## rock-salt tantalum monocarbide (Fm$\bar{3}$m), (001)-oriented surface, 13.4 Å thick
DFT-PBE results
avg. NN distance r$_{NN}$: 2.182 Å
film thickness t from the outermost nuclear positions: 11.33 Å
shortest interatomic distance: 2.079 Å

## Sn$_{2}$GeSi$_{5}$C$_{4}$ (Pm)
DFT (r2SCAN) results
mean nearest-neighbour distance of Ge: 2.097 Å
mean nearest-neighbour distance of Sn: 2.425 Å

## Al$_{2}$NiRu (P4/mmm), (110)-oriented surface, 8.4 Å thick
DFT-PBEsol results
work function: 4.9 eV

## Cs$_{6}$OBrCl$_{3}$ (R$\bar{3}$c)
DFT-PBE results
harmonic mean of the directional hole effective masses: 5.270 mₑ

## WNb$_{3}$ (Fm$\bar{3}$m)
AM05 results
DOS within ~0.4 eV of E$_{F}$: 0.993 states/eV per atom
highest zone-center phonon frequency of the computed cell: 240.4 cm⁻¹
mixing energy relative to Nb and W in the Im$\bar{3}$m structure: -27.76 meV atom⁻¹

## WTa (Cmmm), (010)-oriented surface, 13.9 Å thick
DFT-PBE results
E$_{surf}$: 2.7 J m⁻²

## HfZrN2 (P4/mmm)
DFT-PBEsol results
formation energy from the elements: -2.0 eV per atom

## NiPd (R$\bar{3}$m), In substituting for Pd, doped with 12.5% indium
DFT-PBEsol results
unit cell dimension a: 2.666 Å
lattice parameter c: 12.62 Å
avg. dopant–NN distance (12 neighbors): 2.657 Å
ΔV$_{atom}$/V$_{atom}$: 2.041 %

## WZrC (P3m1)
DFT-PBE results
unit cell dimension a: 3.144 Å
lattice parameter c: 5.081 Å
volumetric mass density: 10.96 g/cm³
avg. NN distance r$_{NN}$: 2.198 Å
shortest interatomic distance: 2.154 Å

## W4Te3Se5, sheet
DFT-PBE results
remark: doubtful
valence band maximum below the vacuum level: 4.8 eV

## ZrHf$_{3}$O$_{8}$ (Immm)
SevenNet-0 (machine-learned potential) results
arithmetic mean of the Voigt and Reuss shear moduli: 90.13 GPa
Young's modulus E in the Hill approximation: 233.8 GPa
Poisson's ratio (Hill): 0.297
v$_{L}$ (polycrystal): 6.206 km s⁻¹
polycrystalline transverse sound velocity: 3.333 km s⁻¹
Debye temperature from elastic constants: 472.8 K

## 1T-tin(IV) selenide, ultrathin sheet, 1 monolayer
rev-vdW-DF2 results
electron affinity (EA): 5.5 eV
measured: SnSe2 (P-3m1): electron affinity 5.18 eV (n-type)

## Ni$_{4}$Pd$_{3}$Pt$_{2}$Fe$_{3}$ (P2/m), Au substituting for Pt, sublattice concentration 1/4
DFT-PBEsol results
DOS within ~0.4 eV of E$_{F}$: 0.930 states/eV per atom
spin polarization near the Fermi level: -55.25 %
total magnetic moment per cell: 27.26 Bohr magnetons
largest local spin magnetic moment μ$_{spin}$: 3.092 Bohr magnetons

## GaAl$_{3}$InSb$_{5}$ (Pm)
DFT (r2SCAN) results
remark: doubtful: it includes the strain energy of another functional's geometry
formation energy from the elements: -0.2 eV per atom

## AgMg (Pm$\bar{3}$m), (110)-oriented surface, 11.4 Å thick
r2SCAN+D3(BJ) results
calculated VBM–CBM gap: 0.0 eV
measured: bulk AgMg (Pm-3m): band gap 0 eV (metallic, no gap)

## HfZrO4 (P21/m), (010) surface, 3.6 Å film
DFT-PBE results
electron affinity (EA): 2.6 eV

## Al$_{3}$GaN$_{4}$ (Pm)
DFT-PBEsol results
mean clamped-ion dielectric constant: 4.837
long-wavelength refractive index n$_{∞}$ averaged over polarisation directions: 2.199

## TcReO$_{6}$ (P4/mmm), neutral antisite Re on the Tc sublattice, 32-atom supercell
DFT (r2SCAN) results
DOS within ~0.4 eV of E$_{F}$: 0.241 states/eV per atom

## chalcopyrite AgGaS2 (I-42d), Ge substituting for Ga, 1 in 8
DFT-PBE results
substitution energy E$_{sub}$: 1.7 eV

## Lu3In2N5 (C2/m), neutral N vacancy (site 3 of 3), 30-atom cell, from the pure elements
DFT (LDA) results
remark: doubtful
E$_{f}$: 3.4 eV

## MoWSi$_{4}$ (Cmmm), (100)-oriented surface, 9.0 Å thick
DFT-PBE results
work function: 4.3 eV

## MoWTe$_{4}$ (Pmn2$_{1}$), ultrathin sheet, 2 layers thick
revPBE results
calculated VBM–CBM gap: 0.0 eV

## FeB-type titanium monosilicide (Pnma), (100)-oriented surface, 6.5 Å thick
DFT-PBE results
work function: 2.9 eV

## zinc-blende cuprous chloride (F$\bar{4}$3m), (110)-oriented surface, 9.6 Å thick
PBE+D3(BJ) results
remark: doubtful: the cells may differ in a second way, such as a distortion that only some of them made, so their differences needn't come from the stated change
valence band maximum below the vacuum level: 5.2 eV